crystal; symmetry; functional; remark; ω_max(Γ) [cm^-1]
Hf2Sb2S7; Imm2; r2SCAN+rVV10; "has imaginary modes; without LO-TO splitting"; 377
LaPdF6; P-1; r2SCAN meta-GGA; without LO-TO splitting; 552
Sr2Sc2O5; C2/m; r2SCAN meta-GGA; "has imaginary modes; without LO-TO splitting"; 610
Sr2Hf3S8; C2/m; r2SCAN+rVV10; without LO-TO splitting; 363
double perovskite Sr2MgUO6; -; r2SCAN meta-GGA; without LO-TO splitting; 744
Ag2CrF8; P-1; r2SCAN meta-GGA; "has imaginary modes; without LO-TO splitting"; 634
Hg2OI; C2/c; r2SCAN+rVV10; without LO-TO splitting; 514
CuAu2F6; C2/c; r2SCAN meta-GGA; "has imaginary modes; without LO-TO splitting"; 583
inverse Heusler Fe2CoGe; -; r2SCAN meta-GGA; without LO-TO splitting; 273
Ge2MoO6; C2/c; r2SCAN+U; without LO-TO splitting; 985
K2Nb3O5Cl7; C2/c; r2SCAN meta-GGA; without LO-TO splitting; 941
BaZnTiSe4; P4/nbm; r2SCAN+rVV10; without LO-TO splitting; 354
Cu6CrO8; Pm-3; r2SCAN+U; without LO-TO splitting; 625
Na2U2SiO8F2; I4_1/amd; r2SCAN meta-GGA; without LO-TO splitting; 1057
Ce3(BO3)2Cl3; P6_3/m; r2SCAN+U; without LO-TO splitting; 1325
NaNbSe2; P6_3/mmc; r2SCAN meta-GGA; without LO-TO splitting; 309